Simulation summary

Be4Si3CN8 in No. 5
functional: HSE06
m_e*: 0.37 m_0

Ga8TeSe5S2 in P1, neutral Te-on-Ga antisite (site 6 of 8), 32-atom cell
functional: HSE06+D3(BJ)
calculated max. energy gap near E_F: 0.823 eV
calculated E_LUMO − E_HOMO: 0.823 eV
net spin magnetisation per cell: 1 Bohr magnetons
largest atomic spin magnetic moment: 0.333 Bohr magnetons

PbGeI4 in No. 12, two-dimensional (2D) nanosheet, 4-layer slab
functional: rVV10
IP: 6.13 eV

Fe-Ni compound Fe4Ni in No. 166, (10-11) face, 6.3 Å slab
functional: PBEsol
density of states N(E) averaged over approximately E_F ± 0.2 eV: 1.142 states/eV per atom
spin polarization near the Fermi level: -50.96 %
largest atomic spin magnetic moment: 2.764 Bohr magnetons

Ta-Ir-Ru-Al compound Ta4IrRuAl6 in No. 164
functional: PBEsol
cell volume per atom: 15.2 A^3/atom

Sn2Ge3SiN8 in Imm2
functional: r2SCAN
unit cell dimension a: 5.952 angstrom
lattice parameter b: 5.989 angstrom
unit-cell parameter c: 8.419 angstrom

RaMnTeO6 in No. 149, neutral point defect Ra_i, supercell of 27 atoms
functional: HLE16
calculated max. energy gap near E_F: 1.316 eV
calculated E_LUMO − E_HOMO: 0.000 eV

Ba-Cu-Ga compound BaCu2Ga5 in No. 71, point defect Ni_Cu, on 1 of 8 sublattice sites
functional: optPBE-vdW
remark: doubtful: it includes the strain energy of another functional's geometry
ΔE_sub: -0.56 eV

ordered CdTe0.125Se0.5S0.375 in No. 8
functional: mTASK
calculated bandgap energy: 2.24 eV

Cs2K2CdP2 (cesium potassium cadmium phosphide) in No. 166
functional: mBEEF
cell volume per atom: 41.9 A^3/atom

Cs2CeI3Br3 in No. 1
functional: PBEsol+U
remark: doubtful: it includes the strain energy of another functional's geometry
mixing enthalpy with respect to P-3m1 Cs2CeBr6 and P-3m1 Cs2CeI6: 4.962 meV per atom

Mg-Mn-Pt compound MgMnPt2 in No. 123, point defect Zn_Mn, on 1 of 8 sublattice sites
functional: PET-OMat-S (machine-learned potential)
remark: not the ground state
ΔE_sub: -0.41 eV

ZrTiSi (zirconium titanium silicide), (001)-oriented slab, approximately 7 Å thick, indexed in the unit cell of the ordered structure
functional: PBEsol
unit cell dimension a: 3.735 angstrom
mean nearest-neighbour distance: 2.670 angstrom
thickness between the outermost atoms: 4.977 angstrom

CaBi2O6 (calcium bismuth oxide) in No. 162, neutral point defect V_O, 27-atom cell, chemical potentials of the pure elements
functional: PBEsol
formation enthalpy: 1.68 eV

Au-Cu-In-Sn compound AuCu2InSn4 in No. 164
functional: r2SCAN
formation energy from the elements: 0.00 eV atom⁻¹

Co-Ni-Cu compound Co6Ni3Cu in No. 38
functional: vdW-DF-C09
density of states N(E) averaged over approximately E_F ± 0.4 eV: 1.088 states/eV per atom
spin polarization near the Fermi level: -67.41 %
largest atomic spin magnetic moment: 1.607 Bohr magnetons

Ag4Al in I4/m, (110) surface, 9.0 Å film
functional: r2SCAN
remark: doubtful
density of states N(E) averaged over approximately E_F ± 0.2 eV: 0.299 states/eV per atom

Zr5Ge4 in P63/mcm, neutral Ge vacancy (8-fold site), 36-atom cell, Zr-rich
functional: PET-OMat-S (machine-learned potential)
formation enthalpy: -0.89 eV

Na3Ba3AsSb2, (10-10) film, about 7 Å thick (on the ordered crystal's own axes), with Sr for the outermost Ba
functional: mBEEF
E_vac − E_CBM: 3.03 eV

Ti-Co-Sn compound TiCoSn in No. 194
functional: AM05
density of states N(E) averaged over approximately E_F ± 0.4 eV: 0.920 states/eV per atom

Sc4Hf3TaN8 (scandium hafnium tantalum nitride) in No. 166
functional: PBEsol
density of states N(E) averaged over approximately E_F ± 0.4 eV: 0.255 states/eV per atom

Hf-Ru-Au compound Hf2RuAu6 in No. 12, (100) face, 12.0 Å slab
functional: PBEsol
work function φ: 4.54 eV

ZrSnPt2S8 in P-3m1, neutral S vacancy (site 4 of 4), 36-atom cell, from the pure elements
functional: rev-vdW-DF2
formation enthalpy: 2.16 eV

AgHgSI(010) surface in No. 19, 3.8 Å slab
functional: PBEsol
E_vac − E_CBM: 3.60 eV